Simulation summary

We ran ωB97M-V/SMD//B3LYP-D4 on the transition state in the aqueous oxidation of the Si-H bond of SiH3-H by H2O2 with HCl (3 further explicit waters, etchant at 1 mol/L, its parts already together, one-step oxidation; at this point: Si-O forms, H-O forms, Si-H breaks, O-O breaks and H transfer) and found that its Si-H Wiberg bond order (bond to the leaving group) is 0.70, its intrinsic atomic orbital (IAO) charge on the Si center is 0.73 e, its IAO charge on the leaving H is -0.13 e and its WBI(Si–O, forming) is 0.37. When the first transition state in the aqueous cleavage of the Si-H bond of Si(SiH3)F2-H (a cluster model of silicon) by water (helped by NH3) (3 further explicit waters, etchant at 1 mol/L, associative path; at this point: Si-O forms and 2 H transfers) is calculated with ωB97M-V/SMD//B3LYP-D4, the Si-H Wiberg bond order (bond to the leaving group) is 0.86, the intrinsic atomic orbital (IAO) charge on the Si center is 1.31 e, the IAO charge on the leaving H is -0.21 e and the WBI(Si–O, forming) is 0.40.